Within r2SCAN meta-GGA, LaRu2Si2Sr (P4mm) is found to have a density of states within about 0.2 eV of the Fermi energy of 0.620 states/eV per atom.

AlAuCdTe3 (Cm) was studied in PET-MAD-S 1.6 (machine-learned potential), where its Hill-averaged shear modulus G_H equals 15.02 GPa, its modulus of elasticity (Hill average) equals 40.60 GPa, its ν_H equals 0.352, its polycrystalline P-wave velocity equals 3.238 km/s, its polycrystalline transverse sound velocity equals 1.547 km/s and its Debye temperature Θ_D from the average sound velocity equals 163.6 K.